At the r²SCAN level, layered perovskite Sr2MoO4 in I4/mmm shows a density of 5.61 g/cm3, a formation energy with respect to competing phases of -7 meV atom⁻¹, an atomisation energy per atom of 5.68 eV/atom and a density of states at the Fermi energy of 0.14 per eV per atom. According to r2SCAN+U, CaCu2O2 in P41212 has a density of 4.82 g/cm3 and a formation energy with respect to competing phases of 33 meV atom⁻¹. According to r2SCAN+rVV10, Ra2AuAs in Fm-3m has a density of 8.98 g/cm3 and an atomisation energy per atom of 3.57 eV/atom. According to r²SCAN, TiO2 in P42/nmc has a density of 4.49 g/cm3, a formation energy with respect to competing phases of 121 meV atom⁻¹ and an atomisation energy per atom of 6.66 eV/atom. In the lab, TiO2 (rutile, P42/mnm) shows a density of 4.25 g/cm³ (synthetic) and a cohesive energy of 6.63 eV per atom. According to r²SCAN, tetragonal SrWO4 has a density of 6.33 g/cm3, a formation energy with respect to competing phases of -122 meV atom⁻¹ and an atomisation energy per atom of 6.41 eV/atom. In the lab, it shows a density of 6.354 g/cm³ (scheelite). At the r²SCAN level, CaC6 in R-3m shows a density of 2.58 g/cm3, a formation energy with respect to competing phases of 35 meV atom⁻¹, an atomisation energy per atom of 6.89 eV/atom and a density of states at the Fermi energy of 0.20 per eV per atom. At the r2SCAN+rVV10 level, ordered In0.5Al0.5TeI0.5Cl0.5 in P3m1 shows a density of 4.38 g/cm3, a formation energy with respect to competing phases of 45 meV atom⁻¹ and an atomisation energy per atom of 3.15 eV/atom. At the r²SCAN level, MoCoP in Pnma shows a density of 8.61 g/cm3, a formation energy with respect to competing phases of -84 meV atom⁻¹, an atomisation energy per atom of 5.14 eV/atom and a density of states at the Fermi energy of 0.36 per eV per atom. According to r²SCAN, MgGa2ZrN4 in Pc has a density of 5.10 g/cm3 and an atomisation energy per atom of 5.05 eV/atom. According to r²SCAN, Li2Pb2O5 in C2/m (no spin) has a density of 7.18 g/cm3 and an atomisation energy per atom of 3.91 eV/atom. At the r²SCAN level, Cu3Mn3S8 in R-3m shows a density of 4.30 g/cm3, a formation energy with respect to competing phases of 23 meV atom⁻¹, an atomisation energy per atom of 3.85 eV/atom and a density of states at the Fermi energy of 0.33 per eV per atom. At the r2SCAN+rVV10 level, Na4SnP6O18 in P1 shows a density of 3.05 g/cm3 and an atomisation energy per atom of 5.11 eV/atom. According to r²SCAN, AcGaN2 in P212121 has a density of 8.77 g/cm3, a formation energy with respect to competing phases of 143 meV atom⁻¹ and an atomisation energy per atom of 4.87 eV/atom. According to r2SCAN+D4, TiNb in Pnma has a density of 6.69 g/cm3, a formation energy with respect to competing phases of 52 meV atom⁻¹ and a density of states at the Fermi energy of 1.42 per eV per atom. At the r²SCAN level, Dy4PbSb3 in Pm-3m shows a density of 8.49 g/cm3, a formation energy with respect to competing phases of 42 meV atom⁻¹ and a density of states at the Fermi energy of 0.28 per eV per atom. At the r²SCAN level, WMn2P12 in C2/c shows a density of 5.10 g/cm3, a formation energy with respect to competing phases of 5 meV atom⁻¹ and an atomisation energy per atom of 3.99 eV/atom. According to r²SCAN, RhSnSbO6 in Cmmm has a density of 7.06 g/cm3, a formation energy with respect to competing phases of 11 meV atom⁻¹ and an atomisation energy per atom of 4.63 eV/atom. According to r²SCAN, Hf2ZrMoO in P4/mmm has a density of 11.13 g/cm3, an atomisation energy per atom of 6.56 eV/atom and a density of states at the Fermi energy of 0.757 per eV per atom. At the r2SCAN+U level, GaCrVO4Cl in C2/m shows a density of 4.61 g/cm3 and a formation energy with respect to competing phases of 127 meV atom⁻¹. At the GGA-PBEsol level, Ba5Rh2Pd2Ge4H5F in I-4m2 shows a density of 6.17 g/cm3 and a density of states at the Fermi energy of 0.34 per eV per atom. At the r²SCAN level, Nd14Cu2P6S7 in R-3m shows a density of 6.02 g/cm3, a formation energy with respect to competing phases of 6 meV atom⁻¹ and a density of states at the Fermi energy of 0.37 per eV per atom. According to r²SCAN, Li5Si3 in R-3m has a density of 1.53 g/cm3, a formation energy with respect to competing phases of 81 meV atom⁻¹, an atomisation energy per atom of 2.91 eV/atom and a density of states at the Fermi energy of 0.15 per eV per atom. At the r²SCAN level, La2Ni2Te in R-3m shows a density of 6.91 g/cm3, an atomisation energy per atom of 4.77 eV/atom and a density of states at the Fermi energy of 0.773 per eV per atom. At the r²SCAN level, NaSr4Al2B8O18Cl3 in P42nm shows a density of 3.25 g/cm3, a formation energy with respect to competing phases of 21 meV atom⁻¹ and an atomisation energy per atom of 6.22 eV/atom. At the r2SCAN+rVV10 level, wurtzite CdS in P63mc shows a density of 4.79 g/cm3, a formation energy with respect to competing phases of -395 meV atom⁻¹ and an atomisation energy per atom of 2.99 eV/atom. Experiment gives CdS (P63mc) a density of 4.82 g/cm³ (hexagonal, 298 K) and a cohesive energy of 2.84 eV per atom (heats of formation). According to r²SCAN, Rb3ReO5 in P212121 has a density of 4.10 g/cm3, a formation energy with respect to competing phases of 60 meV atom⁻¹ and an atomisation energy per atom of 4.57 eV/atom. At the r²SCAN level, MgO2 in Pa-3 shows a density of 3.31 g/cm3, a formation energy with respect to competing phases of 121 meV atom⁻¹ and an atomisation energy per atom of 4.33 eV/atom. Experiment gives it a density of 3.3 g/cm³ and a cohesive energy of 303.6 kcal/mol (single crystal, atomization enthalpy at 298.15 K). According to r²SCAN, RbPt2Cd3 in P6/mmm has a density of 9.10 g/cm3, a formation energy with respect to competing phases of 60 meV atom⁻¹, an atomisation energy per atom of 2.84 eV/atom and a density of states at the Fermi energy of 0.26 per eV per atom. According to r²SCAN, NbSn in P6/mmm has a density of 7.52 g/cm3, a formation energy with respect to competing phases of 60 meV atom⁻¹, an atomisation energy per atom of 4.92 eV/atom and a density of states at the Fermi energy of 0.59 per eV per atom. At the r2SCAN+rVV10 level, SiNF in P63mc shows a density of 2.99 g/cm3, a formation energy with respect to competing phases of 117 meV atom⁻¹ and an atomisation energy per atom of 5.61 eV/atom. According to r2SCAN+rVV10, NaCaMgSbO in Pmmm has a density of 3.97 g/cm3, a formation energy with respect to competing phases of 217 meV atom⁻¹ and an atomisation energy per atom of 3.74 eV/atom. At the r2SCAN+U level, K5CaCu5O6 in C2/m shows a density of 3.50 g/cm3 and a formation energy with respect to competing phases of 55 meV atom⁻¹.